{"compound": "a-SiO2 with an OH site density of 4.1 sites/nm²", "system": "reaction O-[C4H12NSi]* + HfCp2Cl2 → O-Hf(C5H5)2Cl* + [C4H12NSi]Cl (HfCp2Cl2 = dichlorobis(cyclopentadienyl)hafnium) at a full inhibitor layer of bis(dimethylamino)dimethylsilane (bound by SiMe2(NMe2)2 + H* → SiC4H12N* + C2H7N; 2.1 per nm²), less one molecule per cell,, surface cell area 1.45 nm², p = 10 Pa", "method": "transition-state theory on ωB97M-V//r2SCAN+rVV10", "remark": "not checked against measurements; a spectator ligand has slipped on or left its metal; one patch of a glass that a learned potential made; the reference layer relaxed to a lower form; the slab has a lower form; with estimated vibrations", "log10 k_fwd (k_fwd in s⁻¹, adsorbed reactant) at 250 °C": -17.1}